Computed values

| Compound | System | Method | Remark | Result |
|---|---|---|---|---|
| second intermediate in the aqueous cleavage of the P-O bond of PH(O)(OCH2CH3)-OCH2CH3 by acid hydrolysis with H3O⁺ | 3 further explicit waters, etchant at 1 mol/L, associative path; at this point: adduct | ωB97M-V/SMD//B3LYP-D4 | - | Wiberg index of the scissile P–O bond to the leaving group 0.53; IAO charge on the central P atom 1.94 e; leaving O atom charge (IAO) -0.69 e |
| intermediate in the aqueous cleavage of the P-O bond of [PH(O)2-OPH(O)2]²⁻ by water | 3 further explicit waters, in pure water, associative path; at this point: adduct | ωB97M-V/SMD//B3LYP-D4 | continuum solvation is poor at so high a charge | Wiberg index of the scissile P–O bond to the leaving group 0.44; IAO charge on the central P atom 1.92 e; leaving O atom charge (IAO) -1.02 e |
| transition state in the aqueous cleavage of the P-O bond of [PH(O)2-OCH2CH3]⁻ by acid hydrolysis with H3O⁺ | 3 further explicit waters, etchant at 1 mol/L, direct path with no adduct; at this point: P-O forms, P-O breaks and 2 H transfers | ωB97M-V/SMD//B3LYP-D4 | - | Wiberg index of the scissile P–O bond to the leaving group 0.23; IAO charge on the central P atom 1.91 e; leaving O atom charge (IAO) -0.60 e; WBI of the forming P–O bond 0.28 |
| aqueous [PH(O)2-OPH(O)2]²⁻ | before the bond indicated by the dash is attacked | ωB97M-V/SMD//B3LYP-D4 | continuum solvation is poor at so high a charge | Wiberg index of the scissile P–O bond to the leaving group 0.65; IAO charge on the central P atom 1.95 e; leaving O atom charge (IAO) -0.99 e; HOMO eigenvalue -10.160 eV; LUMO energy level (E$_{LUMO}$, potentially a diffuse state) 1.284 eV |